H in place of one Co atom 0.9 Å below the Co/Si-terminated CoSi(100) surface, H sits at the side of the vacancy, whose formation is included / BEEF-vdW on rescaled rev-vdW-DF2 geometries (remark: the same calculation in rev-vdW-DF2 missed its lab check on pure metals) / ΔE_seg (this site minus the equivalent site at 4.3 Å depth): -0.87 eV